Calculations on BaSrPb6 [P3m1] with DFT-r2SCAN yield a net spin moment of 0.00 Bohr magnetons per atom.
With r²SCAN+rVV10, we obtain for the rhombohedral Ni3Se2(10-11)/hexagonal BaAgSb(10-10) interface a minimum interfacial distance of 2.56 angstrom and a dipole potential step across the interface of 0.864 eV.
With DFT-r2SCAN, we obtain for Nb5Te4 [I4/m] a net spin moment of 0.00 Bohr magnetons per atom.
With r²SCAN+rVV10 with HSE06 band edges, we obtain for cubic ZrB12(100) on orthorhombic Ba3GeO(010) (remark: this method failed a lab check: a barrier's change between two metals on one substrate) a Schottky barrier height for electrons of 0.658 eV and a Schottky barrier height for holes of -0.0773 eV.
With r²SCAN+rVV10 with HSE06 band edges, we obtain for an orthorhombic Ag2SO4(011)/rhombohedral NaHoS2(10-14) heterostructure (remark: 4f levels left out) a valence-band offset (film minus the substrate) of -0.652 eV and a conduction-band offset (film minus the substrate) of -0.600 eV.
With r²SCAN+rVV10 with HSE06 band edges, we obtain for MoSeTe/PtTeSe bilayer a conduction-band offset (top layer minus the bottom layer) of 0.891 eV.
Calculations on Fm-3m CaF2(111) on C2/m Gd3BiO3(001) with r²SCAN+rVV10 yield an ideal work of separation (W_sep) of 0.725 J m⁻², a minimum interfacial distance of 2.29 angstrom and a dipole potential step across the interface of 0.299 eV.
With r²SCAN+rVV10 with HSE06 band edges, we obtain for an orthorhombic Ca2SnO4(010)/monoclinic ScAl3N4(010) [wurtzite (11-20)] heterostructure a valence-band offset (film minus the substrate) of -2.27 eV and a conduction-band offset (film minus the substrate) of -2.84 eV.
Calculations on a hexagonal WSe2(0001)/cubic BeSe(110) heterostructure with r²SCAN+rVV10 with HSE06 band edges yield a valence-band offset (film minus the substrate) of 1.33 eV and a conduction-band offset (film minus the substrate) of -0.591 eV.
Calculations on ScAlCO [P63mc] with DFT-r2SCAN yield a theoretical smallest direct band-gap energy E_g,dir of 2.68 eV.
Calculations on AlAs0.375P0.625/AlP on GaP(001) with HSE06 + SOC yield a conduction-band offset (second layer minus the first layer) of -0.0352 eV, a valence-band offset (first layer minus the second layer) of 0.335 eV, a theoretical E_g(first layer) of 1.90 eV and a theoretical E_g(second layer) of 2.20 eV.
With r²SCAN+rVV10 with HSE06 band edges, we obtain for a rhombohedral RbLaS2(0001)/tetragonal CuPN2(110) heterostructure, lattice match 4 a valence-band offset (film minus the substrate) of 0.973 eV and a conduction-band offset (film minus the substrate) of 1.11 eV.